Simulation summary

With r2SCAN, we obtain for the (01-18) surface of Y2Zr2N3 [R-3m] a surface formation energy of 1.14 J m-2.
Calculations on Ca$_{3}$UO$_{6}$ [P2$_{1}$/c, No. 14] with HSE06 yield a theoretical E$_{g}$^dir of 4.11 eV.
Calculations on CsV$_{3}$O$_{8}$ [P2$_{1}$/m, No. 11] with r2SCAN+rVV10, harmonic yield an ω$_{min}$ at cell-doubling q-points (r2SCAN, negative if imaginary) of 20 1/cm, a r2SCAN wavenumber of the highest optical mode at Γ excluding the non-analytical term of 1048 1/cm, a min ω$_{opt}$(Γ) (r2SCAN, < 0 if imaginary) of 48 1/cm, an avg. phonon freq. (DFT, r2SCAN) of 398 1/cm, a ZPVE (r²SCAN) of 73.9 meV atom⁻¹ and an upper-to-lower edge frequency ratio of the lowest phonon band gap (r2SCAN, 1 if no gap) of 1.2.
Calculations on Zn$_{2}$Sn$_{2}$AsP$_{3}$ [C2, No. 5] with r2SCANh yield a theoretical band gap of 1.52 eV.
With r2SCANh, we obtain for Zn$_{2}$ScSbO$_{6}$ [R3, No. 146] a theoretical band gap of 4.37 eV.
With r2SCAN+rVV10, we obtain for the (110) surface of Li2SiS3 [Cc] a surface formation energy of 0.52 J m-2.
With the bands' velocities (r2SCAN, with PBEsol's spin-orbit correction), we obtain for Ta$_{5}$Rh [C2/m, No. 12] a Drude plasma frequency from r2SCAN, SOC-corrected where applicable of 5.35 eV.
With HSE06, we obtain for NaSr$_{2}$NdTi$_{4}$O$_{12}$ [P-42m, No. 111] (remark: 4f levels left out) a theoretical E$_{g}$^dir of 3.51 eV and a theoretical E$_{g}$ (with SOC) of 3.47 eV.
With a fit to the RPA's screening (on r2SCAN's bands), we obtain for Pb6WO6(BO3)2 [Cmcm] a screening parameter of 1.27 Å⁻¹.
Calculations on AgCdInS$_{3}$ [Cm, No. 8] with r2SCAN+rVV10 yield a phonon thermal conductivity κ$_{ph}$ in the direction where it is highest, from the Boltzmann equation with r2SCAN at 300 K of 1.50 W m-1 K-1.
With Boltzmann equation in r2SCAN+rVV10, we obtain for Mg$_{4}$Te$_{3}$S [P-43m, No. 215] an off-diagonal share of the lattice thermal conductivity at 300 K from r2SCAN Boltzmann transport of 1.37 %, a lattice thermal conductivity anisotropy ratio κ$_{max}$/κ$_{min}$ at 300 K (BTE, r2SCAN) of 1.00, a lattice thermal conductivity along the least conductive direction at 300 K (BTE, r2SCAN) of 9.62 W m-1 K-1, an average phonon linewidth-to-frequency ratio at 300 K from the Boltzmann transport equation with r2SCAN of 0.89 % and a direction-averaged lattice thermal conductivity κ$_{L}$ at 300 K from dispersion-corrected r2SCAN of 9.62 W m-1 K-1.
With HSE06, we obtain for CuNpS$_{2}$ [P2$_{1}$/c, No. 14] a theoretical band gap of 1.43 eV.
Calculations on Cu$_{5}$Sn$_{2}$ [Cmcm, No. 63] with r2SCAN, for the best-conducting or the mean polarisation yield an energy ħω_pl of the lowest plasma resonance (highest-conductivity or mean polarisation) of 14.51 eV.
Calculations on Sr$_{3}$Zn$_{2}$P$_{4}$ [C2/m, No. 12] with HSE06 yield a theoretical E$_{g}$^dir of 0.26 eV.
With r2SCAN+rVV10, we obtain for the (102) CuGaTeS surface [I2$_{1}$2$_{1}$2$_{1}$, No. 24] a surface formation energy of 0.53 J m-2.
With r2SCAN, we obtain for the (10-14) NaTaO$_{3}$ surface [R-3c, No. 167] a surface formation energy of 1.23 J m-2.
With HSE06, we obtain for CaSbO$_{2}$Cl [Cmcm, No. 63] a theoretical E$_{g}$^dir of 4.56 eV.
With r2SCAN, we obtain for NiAs-type MnTe a maximum atomic magnetic moment μ$_{max}$ of 4.38 Bohr magnetons, a magnetisation μ$_{0M}$ of 0.00 T and an energy gain of the FM state over the most stable alternative spin configuration of -151 meV per magnetic atom. Measurements on it find an ordered moment of 5 μB (NiAs type, for Mn).
With Meep, on r2SCAN, we obtain for CaPd$_{2}$Au$_{3}$ [Cmmm, No. 65] a wire grid polarizer contrast ratio at 193 nm of 14.2 dB and an optical transmission through the wire-grid polarizer (WGP) at 193 nm of 25 %.
Calculations on Cu$_{2}$SiS$_{3}$ [P2$_{1}$/c, No. 14] with r2SCAN yield an elastic shear modulus of 26 GPa and a Young's modulus E of 68 GPa.
With r2SCAN, we obtain for Sc$_{2}$Hg$_{3}$In$_{3}$ [Pmmm, No. 47] a bulk modulus B of 72 GPa.
Calculations on TiSn3O8 [Immm] with r2SCAN+rVV10 yield an elastic shear modulus of 101 GPa and a Young's modulus E of 262 GPa.
Calculations on Li$_{2}$ZnS$_{2}$ [P3m1, No. 156] with r2SCAN+rVV10 yield a lowest zone-center optical phonon frequency of 113 1/cm, a maximum phonon frequency ω$_{max}$ at Γ (with NAC) of 496 1/cm and an average frequency of the IR-active modes of 212 1/cm.
With r2SCAN, we obtain for K$_{3}$Ca(BO$_{3}$)$_{2}$ [P-3m1, No. 164] a volume of 15.4 A^3/atom.